| Formula | Space group | Method | Zero-point renormalization of the band gap (r2SCAN phonons) [meV] | Band gap renormalization at room temperature relative to the static lattice (r2SCAN phonons) [meV] | Temperature coefficient of the band gap near 300 K [meV/K] |
|---|---|---|---|---|---|
| Sr2YBiO6 | P21/c | r²SCAN's harmonic phonons, and in part a learned potential's expansion of a structure that it relaxed and DFT didn't | -558 | -734 | -1.064 |